Task: estimate the vdW-DF3-opt1 result for Sr2PbSe3 (P-3m1).
Answer: formation energy -1.65 eV/atom